Computed values

formula, symmetry, system, functional, remark, E_vac − E_CBM [eV]
tetragonal GePb4Te5, I4, "(100) face, 15.0 Å film", GGA-PBEsol, -, 3.85
tetragonal Cl5Cs2NbSe, I4mm, "(100) face, 3.6 Å film", r²SCAN, -, 4.24
rhombohedral GaN2Sc, R-3m, "(10-10) face, 5.4 Å film", rVV10, -, 2.92
monoclinic Cs2Hg2SnTe4, C2/m, "(100) face, 8.1 Å film", HISS+SOC, -, 3.01
trigonal LiNaTe2Zn, P3m1, "(11-20) face, 11.0 Å film", HSE, -, 2.93
GeInTe3, -, ultrathin sheet, HSE, -, 4.11
rutile GeO2, P4_2/mnm, "(100) face, 6.6 Å film", r²SCAN, -, 5.87
monoclinic Al2O7Si2, C2/m, "(010) face, 8.1 Å film", HSE, -, 2.40
Hf2S2Se4Zr, -, "neutral Hf vacancy in a sheet, 27-atom cell", HISS, "doubtful: the cell, or its vacuum, may be too small for this result", 6.38
cubic RaTe, Fm-3m, "(001) face, 10.7 Å film", HSE, -, 2.07
rhombohedral F6RaSn, R-3, "(11-20) face, 11.3 Å film", HSE, -, 3.36
monoclinic As2GaIn3N2, Cm, "(010) face, 7.7 Å film", HSE, -, 4.13
orthorhombic AsSbTe3, Pnma, "ultrathin sheet, 2 layers", rVV10, -, 4.38
Cd2HgMgTe4, -, "(11-20)-cut slab, about 9 Å thick, with Se for the outermost Te", DFT-LDA, -, 4.66
monoclinic SSb2W, C2/m, "(010) face, 4.8 Å film", r2SCAN+SOC, -, 3.83
rhombohedral Hg2Se2Te3Zn3, R3m, "(11-20) face, 8.6 Å film", HISS, -, 3.97